First-principles data

When InCuOTe (Pmm2) is calculated with PBE+U, the calculated energy gap is 0.00 eV.

When a sheet of PtZrSSe3 (-1.5% biaxial strain in its plane) is calculated with GLLB-SC, the calculated energy gap is 0.94 eV.